First-principles data

* (101) surface of α-cristobalite SiO2 bearing 2.4 trimethylsiloxy and 2.4 OH groups per square nanometer, C atom (bonded to H, O and 2 C) of intact adsorbed AlMe2(OiPr), coverage 0.61 per nm²: PBEsol ΔSCF on r²SCAN+rVV10 geometries (remark: its lab check passed, but had no case like this; one of several forms of this termination) C 1s binding energy (referenced to the vacuum level of the adsorbate-free surface, calibrated to one measured line) 290.38 eV